transition-state theory on optB88-vdW//r²SCAN+rVV10 predicts that the reaction [C5H7O2]* + Ru(EtCp)2 → EtCp* + [C5H7O2]Ru(EtCp)* (Ru(EtCp)2 = bis(ethylcyclopentadienyl)ruthenium) at a full inhibitor layer of acetylacetone (enol) (bound by Hacac + OH* → C5H7O2* + H2O; 3.6 per nm²) on OH-terminated amorphous Al₂O₃ (7.2 OH nm⁻²) (1.11 nm² supercell, gas pressure 10 Pa) (remark: not checked against measurements; a surface atom is drawn up, over an unknown barrier; from a constrained structure, not a true saddle; one patch of a glass that a learned potential made; the slab has a lower form; with estimated vibrations) has a log10 of the reaction probability at 250 °C of -36.7.
transition-state theory on r²SCAN+rVV10 predicts that the reaction [C6H6N]* + TiCl4 → Cl* + [C6H6N]TiCl3 at a full inhibitor layer of aniline (bound by aniline → C6H6N* + ½ H2; 4.5 per nm²) on clean (100) surface of TiN (1.78 nm² supercell, gas pressure 10 Pa) (remark: not checked against measurements; from a constrained structure, not a true saddle; the true top may be higher; with estimated vibrations) has a log10 of the reaction probability at 250 °C of -24.2.